DFT results

Ni3In2S2 shandite, (10-11) slab, top layer NiIn, then S
functional: DFT (r2SCAN)
work function: 4.46 eV

barium bismuth iridium oxide (Ba2BiIrO6) [P-1], (111) slab, top layer a half layer of Bi, then Ba, from the bulk band edges
functional: hybrid DFT (HSE06)
ionization potential: 3.78 eV

SnxIr1−xO2 (x = 0.75) [P4_2/mnm], statistically disordered mixed crystal
functional: DFT (r2SCAN)
remark: Its Ir was calculated without spin, though such an ion may have a moment. In our three tests the state with spin was the lower, so these values may be a wrong state's
mean nearest neighbour distances (Sn–O): 2.06 Å
mean nearest neighbour distances (Ir–O): 2.01 Å

chromium manganese arsenide (CrMnAs) [P4/nmm]
functional: DFT (r2SCAN)
volume: 16.1 Å³/atom

Sr2ZnSbP [P2_1/m]
functional: r2SCAN+rVV10 with HSE06 band edges
p type limit above valence band: -0.17 eV
n type limit below conduction band: -0.23 eV

GaSb1−xPx (x = 0.111) [F-43m], statistically disordered mixed crystal
functional: r2SCAN+rVV10
formation energy: -0.22 eV/atom

Sr5Sn2P6 [Pbam], (010) surface, ending in Sr over P, from the bulk band edges
functional: r2SCAN+rVV10
electron affinity: 1.68 eV

Mg-Zr-Ag compound MgZr2Ag [P4mm], (001) slab, top layer Ag, then Zr and, on the other side, top layer Mg, then Zr
functional: DFT (r2SCAN)
mean surface energy: 1.09 J/m²
mean tensile surface stress averaged over directions: 1.1 N/m